We ran CCSD(T)//ωB97X-D3(BJ) on the gas-phase dissociation GaMe2I → GaMe2 + I (remark: not checked against measurements) and found that its bond dissociation energy at 0 K is 3.42 eV.
When the gas-phase dissociation Fe(CO)4(SMe2) → Fe(CO)3(SMe2) + CO is calculated with PBE0-D3(BJ)//ωB97X-D3(BJ) (remark: not checked against measurements; the double hybrid and the other functionals disagree; a ground state's spin is unsure), the bond dissociation energy at 0 K is 1.34 eV.
We ran CCSD(T)//ωB97X-D3(BJ) on the unimolecular decomposition of SiH₂FI(g) to SiH₂F(g) and I(g) (remark: not checked against measurements) and found that its bond dissociation energy at 0 K is 3.25 eV.
We ran r²SCAN-D4//ωB97X-D3(BJ) on the gas-phase dissociation MoO2Cl(OMe) → MoO2Cl + OCH3 (remark: not checked against measurements) and found that its bond dissociation energy at 0 K is 4.17 eV.
We ran PBE0-D3(BJ)//ωB97X-D3(BJ) on the unimolecular decomposition of GaF₂(NH₂)(g) to GaF(NH₂)(g) and F(g) (remark: not checked against measurements) and found that its bond dissociation energy at 0 K is 5.24 eV.
We ran B2GP-PLYP-D3(BJ)//ωB97X-D3(BJ) on the CoCl + NH₂ dissociation channel of the isolated CoCl(NH₂) molecule (remark: not checked against measurements; an electronic state is unsure; spin-contaminated) and found that its bond dissociation energy at 0 K is 3.75 eV.
We ran PBE0-D3(BJ)//ωB97X-D3(BJ) on the gas-phase dissociation BMe2(NH2) → BMe2 + NH2 (remark: not checked against measurements) and found that its bond dissociation energy at 0 K is 5.67 eV.
When the gas-phase dissociation SiH2(OSiH3) → SiH(OSiH3) + H is calculated with CCSD(T)//ωB97X-D3(BJ) (remark: not checked against measurements), the bond dissociation energy at 0 K is 2.41 eV.
When the unimolecular decomposition of RuFCl₂(g) to RuFCl(g) and Cl(g) is calculated with B2GP-PLYP-D3(BJ)//ωB97X-D3(BJ) (remark: not checked against measurements; an electronic state is unsure), the bond dissociation energy at 0 K is 2.32 eV.
We ran r²SCAN-D4//ωB97X-D3(BJ) on the dissociation of gaseous Re(OH) into Re and OH (remark: not checked against measurements; includes a large, rough spin-orbit shift) and found that its bond dissociation energy at 0 K is 3.80 eV.
When the unimolecular decomposition of NbOCl₃(g) to NbCl₃(g) and O(g) is calculated with r²SCAN-D4//ωB97X-D3(BJ) (remark: not checked against measurements), the bond dissociation energy at 0 K is 7.67 eV.
When the gas-phase dissociation MoMe2 → MoMe + CH3 is calculated with B2GP-PLYP-D3(BJ)//ωB97X-D3(BJ) (remark: not checked against measurements), the bond dissociation energy at 0 K is 2.32 eV.
When the unimolecular decomposition of TiH₂Cl(g) to TiH₂(g) and Cl(g) is calculated with ωB97M-V//ωB97X-D3(BJ) (remark: not checked against measurements), the bond dissociation energy at 0 K is 4.65 eV.
We ran r²SCAN-D4//ωB97X-D3(BJ) on the gas-phase dissociation TiH(NHMe)3 → TiH(NHMe)2 + NHMe (remark: not checked against measurements) and found that its bond dissociation energy at 0 K is 3.62 eV.
When the unimolecular decomposition of SiHF₂(g) to SiHF(g) and F(g) is calculated with ωB97M-V//ωB97X-D3(BJ) (remark: not checked against measurements), the bond dissociation energy at 0 K is 5.04 eV.
We ran r²SCAN-D4//ωB97X-D3(BJ) on the gas-phase dissociation CH3CF2CH3 → CH3CF2CH2 + H (parent molecule: 2,2-difluoropropane) (remark: not checked against measurements) and found that its bond dissociation energy at 0 K is 4.21 eV.
When the gas-phase dissociation SnMe2(NMe2) → SnMe2 + NMe2 is calculated with ωB97M-V//ωB97X-D3(BJ) (remark: not checked against measurements), the bond dissociation energy at 0 K is 1.54 eV.
We ran B2GP-PLYP-D3(BJ)//ωB97X-D3(BJ) on the IrCl₃ + NH₂ dissociation channel of the isolated IrCl₃(NH₂) molecule (remark: not checked against measurements; spin-contaminated) and found that its bond dissociation energy at 0 K is 2.52 eV.
When the gas-phase dissociation ZnMePh → ZnPh + CH3 is calculated with PBE0-D3(BJ)//ωB97X-D3(BJ) (remark: not checked against measurements), the bond dissociation energy at 0 K is 3.04 eV.
When the unimolecular decomposition of WOI(g) to WI(g) and O(g) is calculated with ωB97M-V//ωB97X-D3(BJ) (remark: not checked against measurements), the bond dissociation energy at 0 K is 7.38 eV.
We ran ωB97M-V//ωB97X-D3(BJ) on the gas-phase dissociation RhMe2 → RhMe + CH3 (remark: not checked against measurements; a ground state's spin is unsure) and found that its bond dissociation energy at 0 K is 2.32 eV.
When the gas-phase dissociation MoOCl(OMe) → MoCl(OMe) + O is calculated with B2GP-PLYP-D3(BJ)//ωB97X-D3(BJ) (remark: not checked against measurements), the bond dissociation energy at 0 K is 6.94 eV.
We ran B2GP-PLYP-D3(BJ)//ωB97X-D3(BJ) on the gas-phase dissociation mmp → CH3OCH2C(O)CH3 + CH3 (parent molecule: 1-methoxy-2-methyl-2-propoxyl radical) (remark: not checked against measurements) and found that its bond dissociation energy at 0 K is 0.08 eV.
We ran PBE0-D3(BJ)//ωB97X-D3(BJ) on the gas-phase dissociation GeCl2(OtBu) → GeCl2 + OtBu (remark: not checked against measurements) and found that its bond dissociation energy at 0 K is 1.73 eV.
We ran PBE0-D3(BJ)//ωB97X-D3(BJ) on the Rh(CO)₂ + NO dissociation channel of the isolated Rh(CO)₂(NO) molecule (remark: not checked against measurements) and found that its bond dissociation energy at 0 K is 1.87 eV.
We ran r²SCAN-D4//ωB97X-D3(BJ) on the gas-phase dissociation MoCp(OMe) → Mo(OMe) + Cp (remark: not checked against measurements) and found that its bond dissociation energy at 0 K is 3.87 eV.
We ran B2GP-PLYP-D3(BJ)//ωB97X-D3(BJ) on the dissociation of gaseous Ru(C₆H₆) into Ru and C₆H₆ (remark: not checked against measurements; an atom's spin-orbit lowering may be too small) and found that its bond dissociation energy at 0 K is 2.09 eV.
We ran r²SCAN-D4//ωB97X-D3(BJ) on the unimolecular decomposition of GeH₂I₂(g) to GeH₂I(g) and I(g) (remark: not checked against measurements) and found that its bond dissociation energy at 0 K is 2.65 eV.
We ran PBE0-D3(BJ)//ωB97X-D3(BJ) on the gas-phase dissociation HfF4(NHMe2) → HfF4 + HNMe2 (remark: not checked against measurements) and found that its bond dissociation energy at 0 K is 1.14 eV.
We ran r²SCAN-D4//ωB97X-D3(BJ) on the NiCl + OH dissociation channel of the isolated NiCl(OH) molecule (remark: not checked against measurements) and found that its bond dissociation energy at 0 K is 4.10 eV.
We ran B2GP-PLYP-D3(BJ)//ωB97X-D3(BJ) on the gas-phase dissociation n-Si4H10 → SiH3SiH2SiH2SiH2 + H (parent molecule: tetrasilane) (remark: not checked against measurements) and found that its bond dissociation energy at 0 K is 3.66 eV.
When the gas-phase dissociation Si(CF3)Cl2 → Si(CF3)Cl + Cl is calculated with CCSD(T)//ωB97X-D3(BJ) (remark: not checked against measurements), the bond dissociation energy at 0 K is 3.16 eV.